crystal, space group, method, result
Ba2 Mg1 Se3, "Pnma, orthorhombic", HSE06 hybrid DFT, theoretical smallest valence-to-conduction band separation at the same k-point 2.85 eV; theoretical band gap including spin-orbit coupling 2.73 eV; theoretical spin-orbit-corrected direct band-gap energy 2.73 eV
O8 Rb3 Se2, "C2, monoclinic", HSE06 hybrid DFT, theoretical smallest valence-to-conduction band separation at the same k-point 2.12 eV
Bi2 Ca1 Cd1 Sr1, "Cmc21, orthorhombic", HSE06 hybrid DFT, theoretical smallest valence-to-conduction band separation at the same k-point 0.40 eV; theoretical band gap including spin-orbit coupling 0.00 eV
Ag1 Au1 S1, "P21/m, monoclinic", r2SCAN+rVV10, theoretical smallest valence-to-conduction band separation at the same k-point 0.42 eV; theoretical band gap including spin-orbit coupling 0.31 eV